| Crystal | Symmetry | Functional | Result |
|---|---|---|---|
| trigonal Ni2Ga2Se5 | P-3m1 | r2SCAN+rVV10 | density of states N(E) averaged over approximately EF ± 0.2 eV 0.398 states/eV per atom; Hill shear modulus 24.77 GPa; E_Hill 63.21 GPa; single-crystal elastic constant C11 121.4 GPa; single-crystal elastic constant C12 40.40 GPa; single-crystal elastic constant C13 18.71 GPa |
| monoclinic AlGaSb2O8 | Cm | MACE-MPA-0 (machine-learned potential) | average volume per atom 12.5 Å3/atom |